Simulation summary

Crystal; Symmetry; System; Method; Remark; γ_surf [J/m^2]
ScGe3; Cmcm; (151) slab; r2SCAN+rVV10; -; 1.28
Al8Ge; I4/mmm; (100) surface; DFT-r2SCAN; -; 0.91
Ca2CdP2; Cmc21; (011) slab; r2SCAN+rVV10; may be polar; 1.01
Y18Cu6TiSi5S42; R3; (10-11) surface; DFT-r2SCAN; -; 0.75
Ag3SiTe4; I-42m; (001) slab; r2SCAN+rVV10; -; 0.39
pyrochlore holmium tin oxide; -; (111) slab; DFT-r2SCAN; may be polar; 1.63
YScO2; R-3m; (01-12) surface; DFT-r2SCAN; -; 0.91
CuHg2AlSe4; I-4; (110) slab; r2SCAN+rVV10; perhaps lowered by a distortion; 0.58
CaIrGa3; Pm-3m; (111) slab; DFT-r2SCAN; -; 1.17
AgCuZnSnTe4; I-4; (110) surface; DFT-r2SCAN; -; 0.55
wolframite-type magnesium molybdate; P2/c; (111) slab; DFT-r2SCAN; -; 0.76
Ti7Ta8WC16; P-1; (-311) slab; DFT-r2SCAN; -; 1.72